{"formula": "P63mc GaN(11-20) on Pna21 MgGeN2(010)", "xc": "r2SCAN+rVV10", "work of separation [J/m²]": 4.10, "shortest distance across [Å]": 1.89, "interface dipole [eV]": 0.724}
{"formula": "film of SnO(001) on ZnAs(100)", "xc": "r2SCAN+rVV10", "work of separation [J/m²]": 0.397, "shortest distance across [Å]": 3.13, "interface dipole [eV]": -0.418}
{"formula": "Pnnm RuP2(101) on Pa-3 RuS2(100)", "xc": "r2SCAN+rVV10", "work of separation [J/m²]": 2.86, "shortest distance across [Å]": 2.31, "interface dipole [eV]": 0.106}
{"formula": "film of MgO(100) on KSmS2(10-14)", "xc": "r2SCAN+rVV10", "work of separation [J/m²]": 0.371, "shortest distance across [Å]": 2.82, "interface dipole [eV]": 0.0104}
{"formula": "P21/c Bi2O3(010) on P2/c GdTaO4(001), fit 2", "xc": "r2SCAN+rVV10", "work of separation [J/m²]": 0.730, "shortest distance across [Å]": 2.08, "interface dipole [eV]": -1.10}
{"formula": "film of La3TaO7(001) on SrTiO3(110)", "xc": "r2SCAN+rVV10", "work of separation [J/m²]": 1.43, "shortest distance across [Å]": 2.03, "interface dipole [eV]": -0.957}
{"formula": "P6/mmm NdGa2(10-12) on F-43m GaSb(100)", "xc": "r2SCAN+rVV10", "remark": "this method failed a lab check: work of separation", "work of separation [J/m²]": 2.00}
{"formula": "film of monoclinic Ga2O3(100) on InP(100)", "xc": "r2SCAN+rVV10", "work of separation [J/m²]": 0.613, "shortest distance across [Å]": 2.26, "interface dipole [eV]": -0.0425}
{"formula": "film of LaSn3(110) on KBr(100), fit 2", "xc": "r2SCAN+rVV10", "remark": "this method failed a lab check: work of separation", "work of separation [J/m²]": 0.398}
{"formula": "film of YH2(111) on SiGe(110)", "xc": "r2SCAN+rVV10", "remark": "this method failed a lab check: work of separation", "work of separation [J/m²]": 1.87}
{"formula": "film of SrO2(001) on tetragonal BaTiO3(100)", "xc": "r2SCAN+rVV10", "work of separation [J/m²]": 0.739, "shortest distance across [Å]": 2.01, "interface dipole [eV]": -0.720}
{"formula": "film of HoTl(100) on NiSi(001)", "xc": "r2SCAN+rVV10", "work of separation [J/m²]": 3.72, "shortest distance across [Å]": 2.67, "contact potential [eV]": -1.29}
{"formula": "film of Cr3C(010) on AlN(10-10)", "xc": "r2SCAN+rVV10", "remark": "this method failed a lab check: work of separation", "work of separation [J/m²]": 3.18}
{"formula": "film of KI(110) on monoclinic HfO2(10-1)", "xc": "r2SCAN+rVV10", "work of separation [J/m²]": 0.632, "shortest distance across [Å]": 2.65, "interface dipole [eV]": 0.00760}
{"formula": "Fm-3m AgBr(100) on Pm-3m BaSnO3(100), fit 2", "xc": "r2SCAN+rVV10", "work of separation [J/m²]": 0.909, "shortest distance across [Å]": 2.63, "interface dipole [eV]": 1.19}
{"formula": "Fm-3m Al(111) on P6/mmm YbSi2(10-11), fit 4", "xc": "r2SCAN+rVV10", "work of separation [J/m²]": 1.57, "shortest distance across [Å]": 2.49}